Computed values

Within r2SCAN meta-GGA, the (100) face of ordered In<sub>0.25</sub>Ga<sub>0.25</sub>Al<sub>0.5</sub>N (I-4) (9.0 Å thick film) is found to have an E<sub>surf</sub> of 2.9 J m-2. The (11-20) face of TlNaF<sub>2</sub> (R-3m) (5.2 Å thick film) was studied in DFT (PBEsol), where its E<sub>surf</sub> equals 0.4 J m-2. The (0001) face of LuOF (lutetium oxyfluoride) (R-3m) (6.2 Å thick film) was studied in LDA (VWN) (remark: doubtful: it includes the strain energy of another functional's geometry), where its E<sub>surf</sub> equals 1.4 J m-2. Within DFT (PBEsol), the (100) face of TeSe<sub>5</sub> (C2) (21.0 Å thick film) is found to have an E<sub>surf</sub> of 0.4 J m-2. The (001) face of MgC<sub>2</sub> (magnesium acetylide) (I4/mmm) (14.1 Å thick film) was studied in PET-OMAD-S (machine-learned potential), where its E<sub>surf</sub> equals 1.1 J m-2. Within r2SCAN meta-GGA, the (11-20) face of CdSnTe<sub>3</sub> (R3m) (8.9 Å thick film) (remark: doubtful: it includes the strain energy of another functional's geometry) is found to have an E<sub>surf</sub> of 0.0 J m-2. Within DFT (PBE), the (100) surface of Co2HfSi2 (I4/mmm) (7.4 Å film) is found to have an E<sub>surf</sub> of 2.7 J m-2. The (001) face of IrCoSi<sub>2</sub> (P2<sub>1</sub>) (4.6 Å thick film) was studied in MACE-MPA-0+D3(BJ) (machine-learned potential), where its E<sub>surf</sub> equals 2.3 J m-2. Within DFT (PBEsol), the (110) face of Heusler LiPd<sub>2</sub>Ga (10.5 Å thick film) is found to have an E<sub>surf</sub> of 1.2 J m-2. Within EAM (force field), the (10-10) surface of AlCu (R-3m) (5.6 Å film) is found to have an E<sub>surf</sub> of 1.5 J m-2. The (0001) face of hcp nickel (6.0 Å thick film) was studied in DFT (PBE) (remark: doubtful: it includes the strain energy of another functional's geometry), where its E<sub>surf</sub> equals 1.8 J m-2. When Ni (Fm-3m) is measured, the mean surface energy is 2.28 J/m² (solid-vapor surface). Within PET-OMAD-S (machine-learned potential), the (100) surface of ScTaB2 (Pmn21) (9.4 Å film) is found to have an E<sub>surf</sub> of 2.9 J m-2.